Simulation summary

## tetragonal Cs2NaPdCl6 [I4/mmm]
r2SCAN+rVV10 results
ΔHf: -1.69 eV atom⁻¹

## monoclinic NiZr2S4 [Cm]
r²SCAN results
modulus of rigidity: 45 GPa
Young's modulus: 113 GPa

## rhombohedral ordered BaTe0.8S0.2 [R-3m]
GGA-PBE results
calculated E_gap: 1.63 eV

## cubic Ba2YbSbO6 [Fm-3m]
r²SCAN results
crystallographic density Dx: 7.51 g/cm³

## monoclinic LaPtAl [P2_1/c]
r²SCAN results
ΔHf: -1.03 eV atom⁻¹

## rhombohedral CrNi3Si4 [R3]
GGA-PBE results
crystallographic density Dx: 6.09 g/cm³
energy above the lowest-energy combination of other phases: 41 meV per atom
cohesive energy (E_coh): 5.01 eV atom⁻¹
DOS at the Fermi level: 0.29 per eV per atom

## tetragonal Na4Mg(C2)(CN2)2 [I4mm]
HSE06 results
calculated E_gap: 5.70 eV

## BaZnBiAs [I4/mmm]
r²SCAN results
ΔHf: -0.78 eV atom⁻¹